Calculated properties

formula, symmetry, case, theory, result
InAlSeS₂, Cmc2₁, -, r²SCAN+rVV10, magnetic moment 0.0 μB per atom
half-Heusler LuPtSb, -, -, r²SCAN+rVV10 with independent particles and r²SCAN+rVV10's gap, electronic permittivity by independent particles 19.50; spread of the onset of absorption between polarisations 0.00 eV
SrSnF4, P4/nmm, -, HSE06, calculated least direct gap 4.53 eV
Lu₂HgO₂Br₄, C2/m, -, an optimally tuned hybrid (PBE-based), tuned share of exact exchange at short range 40.5 %; spread of the Wannier function that it's tuned on 2.03 Å²
hexagonal lanthanum oxysulfide, -, "gap: HSE06, wavelength: 532, thickness: 500", "r²SCAN+rVV10 with independent particles and HSE06's gap, at 532 nm", "refractive index at 532 nm, if that lies below the direct gap 2.24; birefringence at 532 nm, if that lies below the direct gap 0.015"
potassium difluorophosphate, Pnma, gap: G0W0, "the Bethe-Salpeter equation (on r²SCAN's bands, from G0W0's gap)", calculated photon energy of the first bright exciton (counted from G0W0's gap) 7.96 eV
LuCoGe₃, Cmmm, -, r²SCAN, magnetic moment 0.0 μB per atom
Ta₂CN, R-3m, -, r²SCAN, mean ε2 of the transitions between bands from 800 to 2500 nm 13.3; mean absorption of a small sphere in water from 700 to 1350 nm 2.9 μm² per μm³; mean absorption of a small sphere in water from 400 to 700 nm 19.1 μm² per μm³
LiTi₂N₃, Immm, -, r²SCAN, calculated least direct gap 1.13 eV
Na2TlBO3, P21/m, -, r²SCAN, volume 14 Å³ per atom
BaPtP, P2₁3, "wavelength: 532, thickness: 10", "PBEsol, from the optical spectrum", plasma energy of the free electrons 1.75 eV
niobium oxide dichloride, C2, -, r²SCAN+rVV10, density 3.71 g/cm³; energy above competing phases -37 meV/atom; cohesive energy 5.19 eV/atom